First-principles data

| Compound | Symmetry | System | Method | Remark | Result |
|---|---|---|---|---|---|
| C | Fd-3m | Co on C's site at the Lomer edge dislocation, Burgers vector 1/2⟨110⟩, line along ⟨110⟩, glide plane (001), core structure: 5/7 ring, one defect per 10.1 Å of line | r2SCAN | the crystal between the cell's cores is strongly sheared | dNN(Co), bulk, q = 0 1.73 angstrom; Lowdin charge of Co, bulk defect in charge state 0 0.88 e; Hirshfeld-projected atomic moment of cobalt in the bulk for defect charge 0 0.50 Bohr magnetons; relaxation volume Ω_rel in the bulk for charge state 0 7.9 Å3 |
| additional cobalt atom in the amorphous Sc₂O₃ matrix | - | charge +3, mean over cells' lowest sites | r2SCAN | this method missed its lab check; a learned potential made the glass | shortest Co–X distance (X = any atom) 1.77 angstrom |